Computed values

DFT (PBEsol) predicts that GaInY6Zn4 (C2/m) has an E_form of -0.44 eV atom⁻¹.
r2SCAN meta-GGA predicts that AsCa5P7 (Cm) has an E_form of -1.07 eV atom⁻¹.
PET-OMAD-S (machine-learned potential) predicts that SrCa2Au3 (P4/mmm) has an E_form of -0.72 eV atom⁻¹.
PET-OMat-S (machine-learned potential) predicts that Mg2Cd5STe6 (R3m) has an E_form of -0.60 eV atom⁻¹.
DFT (PBEsol) gives Hf2NZn (R-3m) an E_form of -1.04 eV atom⁻¹.
r2SCAN+D3(BJ) predicts that Ag3NbSeTe3 (R3m) (remark: doubtful: it includes the strain energy of another functional's geometry) has an E_form of -0.23 eV atom⁻¹.
PET-OMAD-S (machine-learned potential) predicts that MoPd3 (P63/mmc) has an E_form of -0.02 eV atom⁻¹.
DFT (PBEsol) gives AlBaCuPd (R3m) an E_form of -0.38 eV atom⁻¹.
optB86b-vdW predicts that CuNZr2 (R3m) (remark: doubtful: it includes the strain energy of another functional's geometry) has an E_form of -0.94 eV atom⁻¹.
r2SCAN+D4 gives AsCuIn2Te2 (I-4m2) an E_form of -0.35 eV atom⁻¹.
HSE06+D3(BJ) predicts that AgC2F6O6Se2 (P-1) has an E_form of -0.89 eV atom⁻¹.
SevenNet-l3i5 (machine-learned potential) gives Co4InMnTl2 (Pmmm) (remark: doubtful: it relaxed to a cell whose proportions differ from the given one's by over 8%) an E_form of 0.37 eV atom⁻¹.
r2SCAN+SOC gives AlBi3Ga3InSb2 (P1) (remark: doubtful: it includes the strain energy of another functional's geometry) an E_form of -0.09 eV atom⁻¹.
HSE06 hybrid DFT predicts that Ba10LaSr (I4/mmm) has an E_form of 0.05 eV atom⁻¹.
MACE-MPA-0 (machine-learned potential) gives LiO2Cl (C2/c) an E_form of -0.85 eV atom⁻¹.
HSE06 hybrid DFT predicts that CdO (R3m) has an E_form of -1.02 eV atom⁻¹. Measurements on CdO (fcc, Fm-3m) find a formation enthalpy of -258.2 kJ/mol (298 K).
WC gives Al2Cu2PdPtTi2 (P-4m2) (remark: doubtful: it includes the strain energy of another functional's geometry) an E_form of -0.64 eV atom⁻¹.
revTPSS gives BrCl3GeNa2 (Amm2) an E_form of -1.38 eV atom⁻¹.
DFT (PBEsol) gives Lu2C3N6 (R-3c) an E_form of -0.82 eV atom⁻¹.
r2SCAN meta-GGA gives BiHgNa2 (Cmcm) an E_form of -0.31 eV atom⁻¹.
DFT (PBEsol) gives Au2InAlS2Se2 (P1) an E_form of -0.42 eV atom⁻¹.
HSE06 hybrid DFT gives Hf2NbV5S12 (P1) an E_form of -1.12 eV atom⁻¹.
RPA@r2SCAN gives HfN2Sc (R-3m) an E_form of -1.98 eV atom⁻¹.
optB88-vdW gives La3As2Sb (P-3m1) an E_form of -1.52 eV atom⁻¹.
PET-OMAD-S (machine-learned potential) gives RbMgAuTe2 (Cmme) an E_form of -0.68 eV atom⁻¹.
vdW-DF2 predicts that MnPtO3 (R-3) (remark: doubtful: it includes the strain energy of another functional's geometry) has an E_form of -1.25 eV atom⁻¹.
HSE06 hybrid DFT gives La6Ge2Se3S (C2) an E_form of -1.90 eV atom⁻¹.
r2SCAN+D3(BJ) predicts that BaSrHgP2 (Cmc21) (remark: doubtful: it includes the strain energy of another functional's geometry) has an E_form of -1.03 eV atom⁻¹.
RPA@r2SCAN gives Mg2AuRh (Fm-3m) an E_form of -0.53 eV atom⁻¹.
r2SCAN meta-GGA predicts that CaCo2O6 (P-31m) has an E_form of -1.43 eV atom⁻¹.
r2SCAN meta-GGA gives LiNi9Pd2 (P-3m1) an E_form of 0.03 eV atom⁻¹.
rVV10 gives S2Sb3 (I4/mmm) an E_form of 0.07 eV atom⁻¹.